zinc-blende indium(III) arsenide, +1% biaxial strain in the (110) plane by DFT (PBE) => energy relative to the unstrained cell 1.415 meV/atom, mean in-plane stress, positive in tension 0.948 GPa
Cd4P6ICl [C2], +1.6% biaxial strain in the (010) plane, other dimensions held by CHGNet 0.3.0 (machine-learned potential) => energy relative to the unstrained cell 2.120 meV/atom, mean in-plane stress, positive in tension 0.842 GPa
Sb4S3SeTe2, nanosheet, +4% uniaxial strain along a shortest lattice vector, other dimensions held by DFT (PBEsol) => energy relative to the unstrained cell 9.387 meV/atom, uniaxial stress, positive in tension 2.618 N/m
YGa2AlN4 [Pm], +1.6% uniaxial strain along [100] by PET-OMat-S (machine-learned potential) => energy relative to the unstrained cell 1.772 meV/atom, uniaxial stress, positive in tension 2.754 GPa
Zr3TiO8 [I-42m], +2% biaxial strain in the (110) plane, other dimensions held by rigid-ion Morse (force field) => energy relative to the unstrained cell 12.41 meV/atom, mean in-plane stress, positive in tension 8.250 GPa
rock-salt PbTe [Fm-3m], -1.5% biaxial strain in the (110) plane by rev-vdW-DF2 => energy relative to the unstrained cell 4.063 meV/atom, mean in-plane stress, positive in tension -1.233 GPa
MnFe2Pd2Ni7 [P4mm], +1% biaxial strain in the (001) plane by PET-OMat-S (machine-learned potential) => energy relative to the unstrained cell 1.504 meV/atom, mean in-plane stress, positive in tension 1.972 GPa
2H-tungsten diselenide, +1% uniaxial strain along [1-100] by SevenNet-l3i5+D3(BJ) (machine-learned potential) => energy relative to the unstrained cell 0.759 meV/atom, uniaxial stress, positive in tension 1.223 GPa
LiCaSb [P4/nmm], +3% biaxial strain in the (001) plane by r2SCAN meta-GGA => energy relative to the unstrained cell 8.993 meV/atom, mean in-plane stress, positive in tension 1.831 GPa
InGa5N6 [P3m1], +1.5% biaxial strain in the (0001) plane by GFN1-xTB (tight binding) => energy relative to the unstrained cell 3.603 meV/atom, mean in-plane stress, positive in tension 2.763 GPa
beta-tridymite SiO2 [P63/mmc], -2.4% biaxial strain in the (0001) plane by DFT (PBEsol) => energy relative to the unstrained cell 18.19 meV/atom, mean in-plane stress, positive in tension -6.949 GPa
CuPt-ordered Ga2PAs, +3% uniaxial strain along [0001] by DFT (PBEsol) => energy relative to the unstrained cell 8.363 meV/atom, uniaxial stress, positive in tension 4.097 GPa
FeNi2 [I4/mmm], +2.4% biaxial strain in the (001) plane, other dimensions held by SevenNet-0 (machine-learned potential) => energy relative to the unstrained cell 7.817 meV/atom, mean in-plane stress, positive in tension 4.477 GPa
MgZn2O3 [Cm], +1.6% biaxial strain in the (001) plane by rigid-ion Morse (force field) => energy relative to the unstrained cell 2.694 meV/atom, mean in-plane stress, positive in tension 2.134 GPa
ScInBi2O6 [R3], +4.5% shear strain between [0001] and [11-20] by SevenNet-l3i5 (machine-learned potential) => energy relative to the unstrained cell 3.831 meV/atom, shear stress 1.879 GPa
GaAlSb2 [Cm], +3% uniaxial strain along [010], other dimensions held by PET-OMat-S+D3(BJ) (machine-learned potential) => energy relative to the unstrained cell 7.308 meV/atom, uniaxial stress, positive in tension 2.684 GPa
Sn5O6 [P21/c], -2% uniaxial strain along [001] by PBE+D3(BJ) => energy relative to the unstrained cell 1.466 meV/atom, uniaxial stress, positive in tension -1.240 GPa
PdNi7Ge4Si4 [Pm], +2.25% biaxial strain in the (001) plane by DFT (PBE) (remark: doubtful) => energy relative to the unstrained cell 7.163 meV/atom
Sn2Si3 [C2/m], +3.6% shear strain between [001] and [010] by GFN1-xTB (tight binding) => energy relative to the unstrained cell 3.095 meV/atom, shear stress 1.103 GPa
2H-MoTe2 [P63/mmc], +2% uniaxial strain along [11-20], other dimensions held by rev-vdW-DF2 => energy relative to the unstrained cell 3.567 meV/atom, uniaxial stress, positive in tension 2.296 GPa
SnSi3C4 [P3m1], +0.75% biaxial strain in the (0001) plane by DFT (PBE) => energy relative to the unstrained cell 1.867 meV/atom, mean in-plane stress, positive in tension 3.400 GPa
GeSi5 [I-4m2], -0.5% biaxial strain in the (110) plane by DFT (PBEsol) => energy relative to the unstrained cell 0.532 meV/atom, mean in-plane stress, positive in tension -0.824 GPa
39R-silicon carbide, +2.25% uniaxial strain along [0001] by Tersoff (force field) => energy relative to the unstrained cell 8.440 meV/atom, uniaxial stress, positive in tension 11.49 GPa
GaSe, sheet, -1% uniaxial strain along a shortest lattice vector by PW91 => energy relative to the unstrained cell 0.771 meV/atom, uniaxial stress, positive in tension -0.687 N/m